{"formula": "MoSe2", "case": "neutral Mo vacancy in a sheet, 36-atom cell", "xc": "PBEsol", "work function φ [eV]": 4.97}
{"formula": "RuB2", "sg": "Pmmn", "case": "(100) surface, 7.1 Å film", "xc": "optB88-vdW", "work function φ [eV]": 5.11}
{"formula": "Al2Ba3Si2 (100)", "sg": "Immm, #71", "case": "4.3 Å film", "xc": "PBEsol", "work function φ [eV]": 2.50}
{"formula": "C2NbTi (110)", "sg": "P4/mmm, #123", "case": "4.4 Å film", "xc": "PBEsol", "work function φ [eV]": 3.56}